First-principles data

Task: estimate the optB88-vdW//rev-vdW-DF2 result for the reaction Ni(CO)4(g) + 4 N2O(g) → Ni(s) + 4 CO2(g) + 4 N2(g) (remark: this method missed its lab check, putting depositions too far uphill).
Answer: electronic reaction energy -11.27 eV, reaction free energy with each gas at 1 bar (200 °C) -13.09 eV, reaction free energy with each gas at 1 bar (300 °C) -13.44 eV and reaction free energy with each gas at 1 bar (400 °C) -13.80 eV

Q: What does RPBE//rev-vdW-DF2 give for the reaction 1/2 Al(CH3CH(CH2)CH3)3(g) + IrCl(CO)3(g) → Ir(s) + 1/2 Al(CH3CH(CH2)CH3)Cl2(g) + CH3C(CH2)CH3(g) + 3 CO(g) + 1/2 H2(g) (remark: this method missed its lab check, putting depositions too far uphill)?
A: The electronic reaction energy is 1.41 eV, the reaction free energy with each gas at 1 bar (200 °C) is -1.25 eV, the reaction free energy with each gas at 1 bar (300 °C) is -1.75 eV and the reaction free energy with each gas at 1 bar (400 °C) is -2.24 eV.

Q: What does optB88-vdW//rev-vdW-DF2 give for the reaction 1/2 [ScI3]2(g) + 7/2 Si2Cl6(g) → ScSi(s) + 3 SiCl4(g) + 3 SiCl3I(g) (remark: this method missed its lab check, putting depositions too far uphill)?
A: The electronic reaction energy is 1.49 eV, the reaction free energy with each gas at 1 bar (200 °C) is 0.26 eV, the reaction free energy with each gas at 1 bar (300 °C) is 0.04 eV and the reaction free energy with each gas at 1 bar (400 °C) is -0.17 eV.

Q: What does rev-vdW-DF2 give for the reaction 1/3 [CuI]3(g) + SiH(CH3)3(g) → Cu(s) + SiI(CH3)3(g) + 1/2 H2(g) (remark: this method missed its lab check, putting depositions too far uphill)?
A: The electronic reaction energy is -0.79 eV, the reaction free energy with each gas at 1 bar (200 °C) is -0.77 eV, the reaction free energy with each gas at 1 bar (300 °C) is -0.77 eV and the reaction free energy with each gas at 1 bar (400 °C) is -0.76 eV.

Q: What does r²SCAN+rVV10//rev-vdW-DF2 give for the reaction Ru(hfac)2(CO)2(g) + 3 O2(g) + 10/3 NH3(g) → Ru(s) + 12 CO(g) + 5/3 N2(g) + 12 HF(g) (hfac: hexafluoroacetylacetonate) (remark: this method missed its lab check, putting depositions too far uphill)?
A: The electronic reaction energy is 0.23 eV, the reaction free energy with each gas at 1 bar (200 °C) is -14.79 eV, the reaction free energy with each gas at 1 bar (300 °C) is -17.63 eV and the reaction free energy with each gas at 1 bar (400 °C) is -20.47 eV.